{"formula": "Ba2GeTe2S2", "sg": "P21/m", "xc": "r2SCAN+rVV10", "energy offset between the first and second valence bands [eV]": 0.42}
{"formula": "Ge2K3PaSe6", "sg": "C2/m, monoclinic", "xc": "r2SCAN+rVV10", "energy offset between the first and second valence bands [eV]": 0.52}
{"formula": "Cl4MgNa2", "sg": "Pbam, orthorhombic", "xc": "r2SCAN", "energy offset between the first and second valence bands [eV]": 0.00}
{"formula": "wurtzite LaN", "xc": "r2SCAN", "energy offset between the first and second valence bands [eV]": 0.87}
{"formula": "Au3FrK2Sb2", "sg": "R-3m, rhombohedral", "xc": "r2SCAN+rVV10", "energy offset between the first and second valence bands [eV]": 0.26}
{"formula": "C14H12ClNO2", "sg": "P-1, triclinic", "xc": "r2SCAN+rVV10", "energy offset between the first and second valence bands [eV]": 0.00}
{"formula": "C9H10", "sg": "P21/c, monoclinic", "xc": "r2SCAN+rVV10", "energy offset between the first and second valence bands [eV]": 0.00}
{"formula": "C16H14IN3O2", "sg": "P1, triclinic", "xc": "r2SCAN+rVV10", "energy offset between the first and second valence bands [eV]": 0.38}
{"formula": "C22H28I2N4O2PtS2", "sg": "P-1, triclinic", "xc": "r2SCAN+rVV10", "energy offset between the first and second valence bands [eV]": 0.07}
{"formula": "AgNSr2", "sg": "R-3m, rhombohedral", "xc": "r2SCAN+rVV10", "energy offset between the first and second valence bands [eV]": 0.47}
{"formula": "C13H8ClF2NO", "sg": "P-1, triclinic", "xc": "r2SCAN+rVV10", "energy offset between the first and second valence bands [eV]": 0.28}
{"formula": "Li2Mo2O10U", "sg": "P-1, triclinic", "xc": "r2SCAN", "energy offset between the first and second valence bands [eV]": 0.22}
{"formula": "Na2CdGe2S6", "sg": "Cc", "xc": "r2SCAN", "energy offset between the first and second valence bands [eV]": 0.01}
{"formula": "Ag3As2KRb2", "sg": "R-3m, rhombohedral", "xc": "r2SCAN+rVV10", "energy offset between the first and second valence bands [eV]": 0.00}
{"formula": "CsLiDy2S4", "sg": "Cmcm", "xc": "r2SCAN+rVV10", "energy offset between the first and second valence bands [eV]": 0.00}
{"formula": "F5PbY", "sg": "C2/c, monoclinic", "xc": "r2SCAN", "energy offset between the first and second valence bands [eV]": 0.02}
{"formula": "Li6H5F", "sg": "C2/m", "xc": "r2SCAN", "energy offset between the first and second valence bands [eV]": 0.73}
{"formula": "As4CsH3O12", "sg": "P1, triclinic", "xc": "r2SCAN", "energy offset between the first and second valence bands [eV]": 0.07}
{"formula": "CoGa2IO8", "sg": "Cmmm, orthorhombic", "xc": "r2SCAN", "energy offset between the first and second valence bands [eV]": 0.43}
{"formula": "B3Ca4O10Pr", "sg": "Cm, monoclinic", "xc": "r2SCAN", "energy offset between the first and second valence bands [eV]": 0.18}
{"formula": "double perovskite Ca2MgO6Te", "xc": "r2SCAN", "energy offset between the first and second valence bands [eV]": 0.00}
{"formula": "BLaN2", "sg": "R-3c, rhombohedral", "xc": "r2SCAN", "energy offset between the first and second valence bands [eV]": 0.00}
{"formula": "C7H7BrN2S", "sg": "P-1, triclinic", "xc": "r2SCAN+rVV10", "energy offset between the first and second valence bands [eV]": 0.00}
{"formula": "C14H8N2O2", "sg": "P21/c, monoclinic", "xc": "r2SCAN+rVV10", "energy offset between the first and second valence bands [eV]": 0.00}